Calculations on SnGe5Si2 (R3m) (-1.5% biaxial strain in the (0001) plane) with PET-OMAD-S (machine-learned potential) yield an E_strain of 4.704 meV atom⁻¹ and a mean in-plane normal stress in the tension-positive convention of -2.197 GPa.
Calculations on hexagonal close-packed nickel with revPBE yield a net magnetization of 0.64 μB/atom. In experiments on Ni (fcc, Fm-3m), the saturation moment per atom is 0.6 μB.
Calculations on MgZnZr4O10 (Amm2) with SevenNet-0 (machine-learned potential) yield an average volume per atom of 14.0 Å^3/atom.
Calculations on Pb2GeSn (P3m1) (at 3 GPa) with DFT-PBE yield a calculated E_gap of 0.00 eV.
With SevenNet-0 (machine-learned potential), we obtain for RbNaH2O2 (Pm) (-1% uniaxial strain along [001]) an average volume per atom of 17.1 Å^3/atom.
Calculations on Ag2PdSn (Pm) (-2% uniaxial strain along [001]) with MACE-MPA-0 (machine-learned potential) yield an E_strain of 1.840 meV atom⁻¹ and a stress along the uniaxial loading direction (positive for tension) of -1.691 GPa.
Calculations on Ag2 Ge1 Pb1 Te4 (Ama2) (ε_biax = -2.4% in the (001) plane, all other strains zero) with AM05 (remark: doubtful: the gap is so narrow that the bands may be inverted) yield an electron band mass of 0.31 m_e.
With SevenNet-0 (machine-learned potential), we obtain for LiPtCu (Imma) a bulk modulus B of 110 GPa.